Computed values

According to DFT-PBEsol, BaSrSc2Se6 (space group Cm, monoclinic) has a wavenumber of the lowest-lying optical phonon at the Brillouin zone centre (negative if imaginary) of 53.08 cm^-1, an average high-frequency dielectric constant of 8.099 and an orientationally averaged refractive index in the long-wavelength limit of 2.846.

At the PET-OMAD-S (machine-learned potential) level, KLiZnO2 (space group P3m1, trigonal) shows an elastic stiffness constant C44 of 42.00 GPa, a νH of 0.248, a longitudinal sound speed in the polycrystalline material of 5.843 km/s, a polycrystalline shear wave velocity of 3.384 km/s and a Debye temperature from elastic wave velocities of 482.4 K.